First-principles data

Q: What does r²SCAN+rVV10 give for C2/c CaAl4O7(100) on P212121 BaGeO3(001)?
A: The interfacial work of separation is 1.12 J m-2, the shortest nearest-neighbour distance across the interface is 1.82 Å and the interfacial dipole is 1.09 eV.